1. vanadium(II) oxide (space group P63/mmc, hexagonal), double counting: following, kelvin: 600: PBEsol+DMFT at 600 K magnetic-ion character at the poorer band edge in DMFT, set to 0 if gapless or if a wide band determines the gap 93 %
2. NiTi4S8 (space group C2/m, monoclinic), double counting: fixed, kelvin: 600: PBEsol+DMFT at 600 K with a fixed double counting magnetic-ion character at the poorer band edge in DMFT, set to 0 if gapless or if a wide band determines the gap 0.0 %
3. Fe2Ir (space group P-3m1, trigonal), double counting: fixed, kelvin: 600: PBEsol+DMFT at 600 K with a fixed double counting magnetic-ion character at the poorer band edge in DMFT, set to 0 if gapless or if a wide band determines the gap 0.0 %
4. RbFeF4 (space group P-62m), double counting: following, kelvin: 600: PBEsol+DMFT at 600 K magnetic-ion character at the poorer band edge in DMFT, set to 0 if gapless or if a wide band determines the gap 51 %
5. Lu6Co23 (space group Fm-3m), double counting: fixed, kelvin: 600: PBEsol+DMFT at 600 K with a fixed double counting magnetic-ion character at the poorer band edge in DMFT, set to 0 if gapless or if a wide band determines the gap 0.0 %, average long-lived magnetic moment of the Co atoms from DMFT 0.7 μ_B
6. CaCu5-type LaCo5 (space group P6/mmm), j: 1.1, double counting: fixed, kelvin: 600: PBEsol+DMFT at 600 K with J = 1.1 eV and a fixed double counting magnetic-ion character at the poorer band edge in DMFT, set to 0 if gapless or if a wide band determines the gap 0.0 %
7. LiMn2Ti3O8 (space group R-3m, rhombohedral), double counting: following, kelvin: 600: PBEsol+DMFT at 600 K magnetic-ion character at the poorer band edge in DMFT, set to 0 if gapless or if a wide band determines the gap 0.0 %, average long-lived magnetic moment of the Mn atoms from DMFT 4.8 μ_B
8. LiNi7 (space group Fm-3m, cubic), double counting: fixed, kelvin: 600: PBEsol+DMFT at 600 K with a fixed double counting magnetic-ion character at the poorer band edge in DMFT, set to 0 if gapless or if a wide band determines the gap 0.0 %